## gas-phase reaction P(OtBu)3 → P(OtBu)2 + OtBu
ωB97M-V//PBE0-D3(BJ) results
remark: not checked against measurements
bond dissociation enthalpy at 298 K: 384.6 kJ/mol
reaction Gibbs free energy at 298 K and 1 bar: 322 kJ/mol
reaction Gibbs free energy at 500 K and 1 bar: 277 kJ/mol
reaction Gibbs free energy at 700 K and 1 bar: 232 kJ/mol

## the reaction Mo(CH3C(CH2)(CH3)N)* → Mo* + CH3C(CH2)(CH3)N* on Mo(110)
r2SCAN+rVV10//rev-vdW-DF2 results
remark: this method puts whole depositions too far uphill
energy of reaction with all species adsorbed separately: -0.14 eV

## polar Pca2₁ phase of HfO2 with 18.8 cat.% Dy and compensating vacancies on 4.69% of O sites, unstressed, one Hf26Dy6O61 special quasi-random structure, single-domain, long axis labelled 1, positive 3 along the polarization relative to the fluorite parent phase
PBEsol results
remark: not checked against measurements; the polar phase is strongly distorted
C44: 71 GPa
C55: 58 GPa
C66: 79 GPa

## alpha-quartz SiO2, Se_O center, charge -1, spin 1/2, about C1 symmetry, nucleus: O with 2 Si at 1.61 to 1.62 Å, 4.97 Å from the atom with the most spin
HSE06 results
remark: this charge is never the stable one
Fermi contact hyperfine coupling a_iso of ¹⁷O: -12.8 MHz
uniaxial hyperfine constant b of the oxygen-17 nucleus (A∥ = a + 2b): -1.21 MHz
¹⁷O nuclear quadrupole coupling e²Qq/h: -5.83 MHz
quadrupolar asymmetry parameter ηQ: 0.26
site spin magnetisation (Voronoi-cell integration): 0.017 electrons
atomic s spin population ρs (PAW sphere): 0.001 electrons